r2SCAN gives Mn (space group R-3m) (at 5 GPa) a unit-cell edge length a of 2.445 Å, a unit-cell parameter c of 17.84 Å, a mass density of 8.893 g cm⁻³, an average nearest-neighbour interatomic distance of 2.431 Å, a shortest bond length from Mn to its first coordination sphere of 2.431 Å and a first-shell Mn bond distance (max.) of 2.445 Å. In experiments on Mn (α, body-centered cubic, I-43m) at ambient pressure, the density is 7.44 g/cm³. r2SCAN gives ordered Sr0.5Ca0.5Rh2Sn2 (space group Cmmm) (-1.5% [001] uniaxial strain) a unit-cell edge length a of 6.248 Å, a unit-cell edge length b of 11.48 Å, a unit-cell parameter c of 6.138 Å, a mass density of 7.648 g cm⁻³, an average nearest-neighbour interatomic distance of 2.753 Å and a shortest bond length from Sn to its first coordination sphere of 2.587 Å. PBEsol gives AgMnInTe3 (space group P1) a unit-cell edge length a of 4.475 Å, a unit-cell edge length b of 6.316 Å, a unit-cell parameter c of 7.727 Å, a mass density of 5.788 g cm⁻³ and an average nearest-neighbour interatomic distance of 2.686 Å. HSE06 predicts that LiFeF4 (space group Cmmm) (-0.8% [100] uniaxial strain) has a unit-cell edge length a of 6.344 Å, a unit-cell edge length b of 6.812 Å, a unit-cell parameter c of 3.063 Å, a mass density of 3.482 g cm⁻³, an average nearest-neighbour interatomic distance of 1.932 Å and a shortest bond length from Fe to its first coordination sphere of 1.871 Å. r2SCAN predicts that ordered Sn1.5Ge0.5C (space group Cm) has a unit-cell edge length a of 6.612 Å, a unit-cell edge length b of 11.47 Å, a unit-cell parameter c of 3.794 Å, a mass density of 6.383 g cm⁻³, an average nearest-neighbour interatomic distance of 2.267 Å and an average distance between Sn and its 2 nearest neighbours of 2.230 Å. r2SCAN predicts that AgAl (space group P4mm) has a unit-cell edge length a of 2.866 Å, a unit-cell parameter c of 16.03 Å, a mass density of 6.800 g cm⁻³ and an average nearest-neighbour interatomic distance of 2.818 Å. r2SCAN predicts that Ag5Al (space group P4/mmm) (at 6 GPa) has a unit-cell edge length a of 2.868 Å, a unit-cell parameter c of 11.73 Å, a mass density of 9.741 g cm⁻³, an average nearest-neighbour interatomic distance of 2.787 Å, a shortest bond length from Ag to its first coordination sphere of 2.725 Å and a first-shell Ag bond distance (max.) of 2.882 Å. r2SCAN gives GaAl3P3As (space group Pmm2) a unit-cell edge length a of 3.902 Å, a unit-cell edge length b of 3.902 Å, a unit-cell parameter c of 11.03 Å, a mass density of 3.148 g cm⁻³ and an average nearest-neighbour interatomic distance of 2.382 Å.